{"compound": "C20H13ClO2S", "space_group": "P-1", "method": "r²SCAN+rVV10 shifted to the HSE06 gap", "refractive index at 589 nm (at 36° from a)": 1.73, "refractive index at 589 nm (at 26° from b)": 1.91, "refractive index at 589 nm (at 42° from c)": 2.34}
{"compound": "YZr4O9 (yttrium zirconium oxide)", "space_group": "P1", "method": "r²SCAN shifted to the HSE06 gap", "refractive index at 589 nm (at 18° from a)": 1.92, "refractive index at 589 nm (at 40° from b)": 1.94, "refractive index at 589 nm (nearly perpendicular to the ab plane)": 2.19}
{"compound": "RbInF4·2H2O", "space_group": "C2/c", "method": "r²SCAN shifted to the HSE06 gap", "refractive index at 589 nm (along b)": 1.44, "refractive index at 589 nm (nearly perpendicular to the ab plane)": 1.44, "refractive index at 589 nm (at 8° from a)": 1.46}
{"compound": "Sr14Sn3As12 (strontium tin arsenide)", "space_group": "R3", "method": "r²SCAN+rVV10 shifted to the HSE06 gap", "refractive index at 589 nm (across c)": 4.16, "refractive index at 589 nm (along c)": 3.47}
{"compound": "O4 Sc4 Se4 Ti1", "space_group": "C2/m", "method": "r²SCAN shifted to the HSE06 gap", "refractive index at 589 nm (along b)": 2.77, "refractive index at 589 nm (at 17° from c)": 2.95, "refractive index at 589 nm (at 44° from a)": 3.29}
{"compound": "Mg2CdSb2 (magnesium cadmium antimonide)", "space_group": "P3m1", "method": "r²SCAN+rVV10 shifted to the HSE06 gap", "refractive index at 589 nm (across c)": 4.62, "refractive index at 589 nm (along c)": 5.03}
{"compound": "PbFe2Cl8 (lead iron chloride)", "space_group": "C2/m", "method": "r²SCAN+U+rVV10 shifted to the HSE06 gap", "refractive index at 589 nm (along b)": 1.90, "refractive index at 589 nm (at 38° from c)": 2.04, "refractive index at 589 nm (at 24° from a)": 2.12}
{"compound": "Ag3ClF2", "space_group": "Pmmn", "method": "r²SCAN shifted to the HSE06 gap", "refractive index at 589 nm (along a)": 2.10, "refractive index at 589 nm (along b)": 2.10, "refractive index at 589 nm (along c)": 2.08}